Simulation summary

Crystal & Symmetry & Method & Average volume per atom [Å³ per atom] \\
\hline
AlMn₂ScMg & I-4m2, tetragonal & PBEsol & 17 \\
AuRhTi₄ & P4/mmm, tetragonal & PBEsol & 16 \\
NbSe₃S₈ & C2, monoclinic & rVV10 & 23 \\
AlMgY₂ & P4/mmm, tetragonal & LDA & 24 \\